Computed values

hybrid DFT (HSE06) gives CaCdO2 (P4/mmm) a net spin moment of 0.00 μB per atom. DFT (r2SCAN) predicts that MgNi4Sb2 (#140) has a net spin moment of 0.00 μB per atom.